Computed values

## (11-20) Ce2N2Se surface [P-3m1], 3.9 Å film
HSE results
calculated direct band gap: 2.601 eV

## Na5InS4 [P21/m], (001) surface, 15.6 Å film
HISS results
calculated direct band gap: 3.668 eV

## (100) NaAlSe2 surface [I4/mcm], 3.8 Å film
HISS results
calculated direct band gap: 4.292 eV

## MgGa2Te4 [R-3m]
HISS results
calculated direct band gap: 1.005 eV
hole effective mass (harmonic mean over directions): 0.783 mₑ

## ScSbTe [Pnma], (010) surface, 8.1 Å film
HSE results
remark: doubtful
calculated direct band gap: 0.264 eV

## At [Cmce], atomically thin sheet, 1 layer
rVV10 results
calculated direct band gap: 0.727 eV

## (010) Ca2MgS3 surface [Immm], 13.8 Å film
GW (G0W0 from PBEsol) results
calculated direct band gap: 4.689 eV

## SbBO3 [P-1], atomically thin sheet, 1 layer
HSE06+D3(BJ) results
calculated direct band gap: 5.177 eV
hole effective mass (harmonic mean over directions): 0.863 mₑ

## Ag2GeS2Te [Imm2]
PBEsol+D3(BJ) results
remark: doubtful: the gap is so narrow that the bands may be crossed or inverted
calculated direct band gap: 0.048 eV

## InGaAs2, (110) slab, about 8 Å thick
HSE results
calculated direct band gap: 1.733 eV

## SrTl2O2 [R-3m]
rVV10 results
calculated direct band gap: 1.497 eV

## ZnInPS [R3m], (11-20) surface, 4.0 Å film
HISS results
calculated direct band gap: 3.450 eV

## (100) TlGaSe2 surface [I4/mcm], 8.0 Å film
HSE results
calculated direct band gap: 1.673 eV

## (11-20) BeZn4S5 surface [R3m], 5.6 Å film
HSE results
calculated direct band gap: 3.736 eV

## (010) Ag2ZnIn2S5 surface [Cm], 6.0 Å film
PBEsol+D3 results
calculated direct band gap: 0.352 eV

## (100) CdHg2STe2 surface [Imm2], 6.7 Å film
GGA-PBEsol results
calculated direct band gap: 0.579 eV